Calculated properties

Se substituting for Cl (next to 5 Ag and 1 Na) in NaAg2Cl3 [I4/mmm] (1 in 15) was studied in HSE06, where its substitution energy equals 2.18 eV. Ca substituting for Na in sodium chromium fluoride (NaCrF<sub>6</sub>) [Fm-3m, No. 225] (1 out of 4) was studied in BLYP, where its substitution energy equals -5.09 eV. Re substituting for P in CuPN2 [I-42d] (1 in 10) was studied in PBEsol (remark: doubtful: two programs disagree under PBEsol), where its substitution energy equals 2.59 eV. Within r2SCAN+D3(BJ)+SOC, Bi substituting for As in CuGa3As2Se2 [P-4m2] (1 in 8) (remark: doubtful: it includes the strain energy of another functional's geometry) is found to have a substitution energy of 1.54 eV. Te substituting for Se (next to 3 Zr) in ZrSn<sub>3</sub>S<sub>6</sub>Se<sub>2</sub> [P3m1, No. 156] (1 out of 6) was studied in GAM (remark: doubtful: it includes the strain energy of another functional's geometry), where its substitution energy equals 0.68 eV. Within mBEEF, S substituting for Se (site 1 of 2) in scandium selenide (ScSe) [P6<sub>3</sub>/mmc, No. 194] (1 out of 16) (remark: doubtful: it includes the strain energy of another functional's geometry) is found to have a substitution energy of -0.82 eV. Zn substituting for Cu in orthorhombic CuGeO<sub>3</sub> [Pmma, No. 51] (1 out of 6) was studied in HSE06 (remark: not the ground state; doubtful: it includes the strain energy of another functional's geometry), where its substitution energy equals -1.33 eV. Within HSE06, Ga substituting for Cd in cubic RbCdF<sub>3</sub> [Pm-3m, No. 221] (1 out of 7) (remark: doubtful: it includes the strain energy of another functional's geometry) is found to have a substitution energy of 0.45 eV. Au substituting for Zn in CrPd<sub>6</sub>Zn intermetallic [Pmmm, No. 47] (1 out of 4) was studied in SevenNet-0 (machine-learned potential), where its substitution energy equals 1.20 eV. Cd substituting for Mg in magnesium lanthanum iridium germanide (MgLa<sub>2</sub>Ir<sub>3</sub>Ge<sub>4</sub>) [P-4m2, No. 115] (1 out of 4) was studied in AM05 (remark: doubtful: it includes the strain energy of another functional's geometry), where its substitution energy equals 0.47 eV. Mo substituting for Au in L10 AuCu [P4/mmm, No. 123] (1 out of 16) was studied in HSE06, where its substitution energy equals 2.21 eV. Ag substituting for Cd in CdHg<sub>3</sub>STe<sub>3</sub> [Pmm2, No. 25] (1 out of 4) was studied in r2SCAN, where its substitution energy equals 1.42 eV. Mn substituting for Cu in Ta<sub>4</sub>CuGa intermetallic [I422, No. 97] (1 out of 4) was studied in r2SCAN+rVV10, where its substitution energy equals 0.41 eV. Pb substituting for Al (site 2 of 2) in MgZr<sub>12</sub>Al<sub>3</sub> intermetallic [P4/mmm, No. 123] (1 out of 6) was studied in vdW-DF2 (remark: doubtful: it includes the strain energy of another functional's geometry), where its substitution energy equals 1.15 eV. Within optB88-vdW, Sb substituting for Sn in lanthanum tin selenide (La<sub>4</sub>SnSe<sub>3</sub>) [I4/mmm, No. 139] (1 out of 4) (remark: doubtful: it includes the strain energy of another functional's geometry) is found to have a substitution energy of -0.82 eV. Within LDA, Lu substituting for W in wolframite-type MgWO<sub>4</sub> [P2/c, No. 13] (1 out of 8) (remark: doubtful: it includes the strain energy of another functional's geometry) is found to have a substitution energy of 4.80 eV. Within BLYP, Ni substituting for Si in cobalt aluminum silicide (CoAl<sub>6</sub>Si<sub>2</sub>) [P31m, No. 157] (1 out of 12) (remark: doubtful: it includes the strain energy of another functional's geometry) is found to have a substitution energy of -1.73 eV. Ga substituting for Si (next to 8 Mo and 2 Si) in molybdenum silicide (Mo<sub>5</sub>Si<sub>3</sub>) [C2/c, No. 15] (1 out of 12) was studied in HSE06, where its substitution energy equals 0.76 eV. Hf substituting for Bi in GeBi<sub>2</sub>Te<sub>4</sub> [R-3m, No. 166] (1 out of 8) was studied in PET-OMAD-S (machine-learned potential) (remark: doubtful: it includes the strain energy of another functional's geometry), where its substitution energy equals -1.17 eV. Cl substituting for S in thallium copper sulfide (TlCuS) [P4/nmm, No. 129] (1 out of 8) was studied in rVV10, where its substitution energy equals -0.37 eV. Si substituting for Al (site 1 of 3) in PtCuAl<sub>6</sub> intermetallic [Pmmm, No. 47] (1 out of 24) was studied in r2SCAN+D3(BJ)+SOC, where its substitution energy equals 0.43 eV. Within r2SCAN, Ag substituting for Rh (9-fold site) in Rh<sub>2</sub>Al<sub>5</sub> intermetallic [P6<sub>3</sub>/mmc, No. 194] (1 out of 8) is found to have a substitution energy of 3.65 eV. Within PBEsol, Sr substituting for Ba (5-fold site) in Ba<sub>2</sub>YO<sub>3</sub>F [P4/nmm, No. 129] (1 out of 8) is found to have a substitution energy of 0.09 eV. Within PBEsol, As substituting for Se in a sheet of ScSbSeTe<sub>2</sub> (1 out of 4) is found to have a substitution energy of 1.58 eV.